| Compound | Symmetry | System | Functional | Density of states N(E) averaged over approximately E_F ± 0.4 eV [states/eV per atom] |
|---|---|---|---|---|
| RhSn2 | I4/mcm | - | WC | 0.392 |
| B20 PtAl | P213 | Ge replacing Al, 1 in every 16 substituted | r2SCAN meta-GGA | 0.113 |